Calculations on an O atom (bonded to 1 Ga and 2 Zn; 2.43 Å from the defect) at an O vacancy (charge +2; the missing O was bonded to 2 Ga and 1 Zn; nearest metals Ga at 1.8 Å, Ga at 2.0 Å, Zn at 2.3 Å, Zn at 3.0 Å and Zn at 3.7 Å) in amorphous InGaZnO4 with a low mass density of 5.24 g cm⁻³ with HSE06 on r2SCAN geometries (remark: such values missed their lab check; a learned potential made the glass; includes a lasting rearrangement of the glass) yield a ¹⁷O NMR quadrupolar coupling parameter C_Q of -5.28 MHz.